1. CaLa2SnO6 (R-3): DFT-HSE06 computed least direct gap 6.11 eV
2. Sr2ErMoO6 (P21/c): DFT-HSE06 (remark: 4f levels left out) computed least direct gap 1.36 eV
3. Na2Te4O9 (P-1): DFT-HSE06 computed least direct gap 4.53 eV, computed band gap with spin-orbit coupling 4.38 eV, density 4.77 g/cm³, energy above competing phases -10 meV/atom
4. zinc-blende GaN: DFT-HSE06 computed least direct gap 3.00 eV; vs experimental value: band gap = 3.3 eV (cubic)
5. CuMg2InSe4 (Cm): DFT-HSE06 computed least direct gap 1.00 eV
6. CaMn4O8 (P-1): DFT-HSE06 computed least direct gap 2.45 eV
7. Cd4Te2SeS (I-42m): DFT-HSE06 computed least direct gap 1.38 eV
8. Cu3VSe4 (P-43m): DFT-HSE06 computed least direct gap 2.07 eV, density 5.09 g/cm³, energy above competing phases -74 meV/atom
9. β-PrZnPO (R-3m): DFT-HSE06 (remark: 4f levels left out) computed least direct gap 1.98 eV
10. thortveitite-type Sc2Ge2O7 (C2/m): DFT-HSE06 computed least direct gap 6.37 eV
11. AlGeO3 (P-31m): DFT-HSE06 computed least direct gap 5.13 eV
12. Ag2AlBS4 (I-4): DFT-HSE06 computed least direct gap 3.40 eV, computed band gap with spin-orbit coupling 3.20 eV, density 4.24 g/cm³, energy above competing phases 35 meV/atom